Calculated properties

formula; symmetry; system; theory; remark; result
molybdenum disilicide; I4/mmm, #139; anti-site disordering, long-range order parameter S = 0.76 (S = 1 fully ordered, S = 0 fully random), ferromagnetic starting moments; GGA-PBEsol; relaxed without spin; "typical spacing from one molybdenum atom to the closest other molybdenum atom 3.00 Å; typical nearest-neighbor distance from Mo to Si 2.53 Å; typical spacing from one silicon atom to the closest other silicon atom 2.52 Å"
scandium trialuminide; Pm-3m, #221; Mo randomly substituted for Sc, 48% of Sc sites, equivalent to 12.0 per 100 total lattice sites; GGA-PBEsol; -; "typical spacing from one molybdenum atom to the closest other molybdenum atom 3.98 Å; typical nearest-neighbor distance from Mo to Sc 3.84 Å; typical nearest-neighbor distance from Mo to Al 2.64 Å; typical spacing from one scandium atom to the closest other scandium atom 3.97 Å; typical nearest-neighbor distance from Sc to Al 2.80 Å; typical spacing from one aluminum atom to the closest other aluminum atom 2.73 Å"